Calculated properties

When the point defect V$_{Sn}^{×}$ in Ba1 Mg6 Sn2 (P4/mmm, #123) (36-atom cell) is calculated with r²SCAN+SOC, the density of states N(E) averaged over approximately E$_F$ ± 0.4 eV is 0.328 states/eV per atom. We ran r²SCAN+D4 on the point defect As$_{Se}$ (6-fold site) in Sb2 Se1 Te2 (P$\bar{1}$, #2) (1 in 6) (remark: doubtful: it includes the strain energy of another functional's geometry) and found that its substitutional energy is 1.0 eV. When the point defect W$_{Ge}$ in GeS$_2$ (germanium disulfide) (I$\bar{4}$2d, #122) (1 in 10) is calculated with r²SCAN (remark: doubtful), the substitutional energy is 0.8 eV. We ran TM on the (010) surface of Ta2VO6 (C2/m) (5.6 Å film) (remark: doubtful: the gap is so narrow that the bands may be crossed or inverted) and found that its computed band gap is 0.1 eV. We ran HSE on a thin film exposing the (10$\bar{1}$0) face of Cr2 W1 (about 8 Å thick, with V for the outermost Cr) and found that its density of states N(E) averaged over approximately E$_F$ ± 0.2 eV is 0.664 states/eV per atom. We ran GGA-PBEsol on the point defect V$_{Fe}^{×}$ in Fe2 O5 Zr1 (Cmcm, #63) (48-atom cell) and found that its M$_{tot}$ per cell is 2 Bohr magnetons and its largest atomic spin magnetic moment is 3.727 Bohr magnetons. When a (100)-oriented Br5 Ni1 Rb2 surface (I4mm, #107) (14.9 Å film) is calculated with r²SCAN, the largest atomic spin magnetic moment is 0.940 Bohr magnetons. We ran HISS on a (001)-oriented Bi2 O6 S1 surface (C2/c, #15) (3.9 Å film) and found that its computed band gap is 5.6 eV. We ran PET-MAD-S 1.6 (machine-learned potential) on a (11$\bar{2}$0)-oriented Al4 Pt1 Ru3 surface (R$\bar{3}$m, #166) (4.2 Å film) and found that its surface formation energy is 2.4 J/m². We ran GGA-PBEsol on Sr substituting for Ca in Ca2PtNi3 (R-3m) (1 in 8) and found that its substitutional energy is 0.6 eV. We ran vdW-DF2 on a (101)-oriented Ge2 Ni2 Sr1 surface (I4/mmm, #139) (11.5 Å film) and found that its workfunction is 4.6 eV. We ran GGA-PBEsol on a (100)-oriented Ge1 N1 Ni1 Sr1 surface (P4/nmm, #129) (5.6 Å film) (remark: doubtful) and found that its density of states N(E) averaged over approximately E$_F$ ± 0.2 eV is 0.473 states/eV per atom. When ordered Al$_{0.5}$Ga$_{0.5}$N (Cm, #8) is calculated with r²SCAN, the a-axis length is 5.449 angstrom, the length of lattice vector b is 3.146 angstrom, the c is 10.18 angstrom, the density is 4.744 g cm⁻³, the mean nearest-neighbor separation is 1.909 angstrom and the mean Ga–neighbor distance (4 nearest neighbors) is 1.940 angstrom. We ran r²SCAN on the point defect Se$_{S}$ in K2 Mo1 O3 S1 (P$\bar{1}$, #2) (1 in 4) and found that its computed largest eigenvalue gap in the neighborhood of the Fermi level is 3.069 eV and its computed highest occupied to lowest unoccupied eigenvalue gap is 3.069 eV. We ran r²SCAN on the point defect As$_{Si}$ (site 1 of 6) in C1 Ge1 Si6 (Pmm2, #25) (1 in 48) and found that its density of states N(E) averaged over approximately E$_F$ ± 0.4 eV is 0.095 states/eV per atom. We ran HSE on orthorhombic perovskite cadmium metastannate and found that its volume per atom is 12 Å3/atom.